Al(111) (clean surface), ordered monolayer of the thiol C2H6S (R-SH → RS* + ½ H2, R = ethyl), coverage 3.63 molecules nm⁻², 1 per surface cell; rev-vdW-DF2 (remark: this kind of calculation missed its lab check; such changes were mostly too negative; a thicker slab binds a little more weakly); coating-induced work function change -0.86 eV
thermal ALD of HfN on Hf/N-terminated HfN(100) from HfI4, then NH3, doses: 10 Pa for 2 s then 100 Pa for 10 s, with 5 s purges; a mean-field microkinetic model on RPBE//rev-vdW-DF2 (worse than guessing on published processes) (remark: this model missed its lab check; the model lacks some of a nitride's states, so a lack of growth may be false; saturation is unsure, as dense layers rebuild the surface; no growth of HfN; that may be false, as this functional puts deposition too far uphill); net Hf atom uptake per ALD cycle at 100 °C 0.00 atoms/nm²; net N atom uptake per ALD cycle at 100 °C 0.00 atoms/nm²; net Hf atom uptake per ALD cycle at 200 °C 0.00 atoms/nm²; net N atom uptake per ALD cycle at 200 °C 0.00 atoms/nm²; net Hf atom uptake per ALD cycle at 300 °C 0.0083 atoms/nm²; net N atom uptake per ALD cycle at 300 °C 0.011 atoms/nm²